Calculated properties

When the etch step (*Si)SiHCl2 + HCl(g) → *SiH + SiHCl3(g) (HCl breaking the last Si-Si back bond) on Si(111) surface with each topmost Si atom bonded to one H atom (1.15 nm² cell) is calculated with transition-state theory on r²SCAN+rVV10 (remark: this method missed its lab check on barriers), the common logarithm of the rate in s⁻¹ per empty site for crossing the barrier from the gas at 1 Torr and 25 °C is -19.6, the common logarithm of the rate in s⁻¹ per empty site for crossing the barrier from the gas at 1 Torr and 250 °C is -10.1, the common logarithm of the rate in s⁻¹ per empty site for crossing the barrier from the gas at 1 Torr and 600 °C is -4.9, the log10 of the rate constant in s⁻¹ for reaction from the adsorbed state at 25 °C is -13.7 and the log10 of the rate constant in s⁻¹ for reaction from the adsorbed state at 250 °C is -3.0.